Calculated properties

## strontium hafnium sulfide SrHfS3 (#99)
DFT (PBEsol) results
remark: doubtful
hole mass (harmonic mean over directions): 0.765 m_e

## γ-Ge3N4 (#227), under 6 GPa pressure
r2SCAN meta-GGA results
remark: doubtful
hole mass (harmonic mean over directions): 0.910 m_e

## cadmium aluminum gallium sulfide Cd2Al3GaS8 (#5), +4.5% biaxial strain parallel to (010)
r2SCAN meta-GGA results
remark: doubtful
hole mass (harmonic mean over directions): 0.900 m_e

## Cd5Zn2SSe6 (#160), +3% biaxial strain parallel to (10-10)
DFT (PBE) results
hole mass (harmonic mean over directions): 0.242 m_e

## lead titanium hafnium oxide Pb2TiHfO6 (#123), under 8 GPa pressure
GLLB-SC results
hole mass (harmonic mean over directions): 0.527 m_e

## ZrTi3O8 (P2), -0.8% uniaxial strain along [001]
GFN1-xTB (tight binding) results
hole mass (harmonic mean over directions): 1.341 m_e
energy relative to the unstrained cell: 0.367 meV/atom
uniaxial stress, positive in tension: -1.581 GPa

## CaH4ZnO4, free-standing 2D crystal, +0.5% in-plane biaxial strain
GLLB-SC results
remark: doubtful
hole mass (harmonic mean over directions): 1.672 m_e

## WMoS2Se2 (P-3m1), -0.5% uniaxial strain along [1-100]
DFT (PBEsol) results
hole mass (harmonic mean over directions): 1.139 m_e

## InY2AlN4 (P3m1)
DFT (PBEsol) results
remark: doubtful
hole mass (harmonic mean over directions): 0.439 m_e

## fluorite MgF2, -2% uniaxial strain parallel to [110]
DFT (PBE) results
remark: doubtful
hole mass (harmonic mean over directions): 2.012 m_e

## Cd2ZnS2Se (#44)
DFT (PBEsol) results
hole mass (harmonic mean over directions): 0.248 m_e

## Li2SrSiO4 (#152)
mBJ results
hole mass (harmonic mean over directions): 4.195 m_e

## ZrTiO4 (P21/m)
GLLB-SC results
remark: doubtful: the cell's symmetry or starting geometry may have kept it from a lower structure
hole mass (harmonic mean over directions): 2.601 m_e

## calcium mercury tin selenide CaHgSnSe3 (#174), fixed CaHgGeSe3 cell
DFT-LDA results
remark: doubtful: the gap is so narrow that the bands may be inverted
hole mass (harmonic mean over directions): 0.650 m_e

## C (Fd-3m), -1.5% biaxial strain in the (001) plane, other dimensions held
r2SCAN meta-GGA results
hole mass (harmonic mean over directions): 0.316 m_e
energy relative to the unstrained cell: 10.06 meV/atom
mean in-plane stress, positive in tension: -19.65 GPa
expt.: unstrained C (diamond, Fd-3m): hole mass = 0.75 m_e (300 K, density-of-states)

## indium gallium aluminum nitride In2Ga3AlN6 (#8)
BLYP results
remark: doubtful
hole mass (harmonic mean over directions): 0.389 m_e

## gallium lutetium oxide GaLuO3 (#44)
r2SCAN+D3(BJ) results
remark: doubtful
hole mass (harmonic mean over directions): 1.499 m_e

## GePN3 (#38)
PBE+D3(BJ) results
hole mass (harmonic mean over directions): 0.851 m_e

## HfZrGe2O8 (#82), -1% uniaxial strain parallel to [110]
DFT (PBE) results
remark: doubtful
hole mass (harmonic mean over directions): 1.462 m_e

## cubic BaTiO3
PW91+U results
remark: doubtful
hole mass (harmonic mean over directions): 1.151 m_e

## ordered Na0.5Li0.5S (#156), (0001) in-plane biaxial strain of +1.5%, no out-of-plane cell relaxation
WC results
hole mass (harmonic mean over directions): 1.485 m_e

## Mg3Zn5S4Se4 (#6), -1.5% uniaxial strain parallel to [010]
PBE+D3 results
hole mass (harmonic mean over directions): 0.398 m_e

## Mo2SSe2Te (#11)
LAK results
hole mass (harmonic mean over directions): 1.091 m_e

## CdSnGe2O7 (#5), +1% uniaxial strain parallel to [100]
LAK results
hole mass (harmonic mean over directions): 2.445 m_e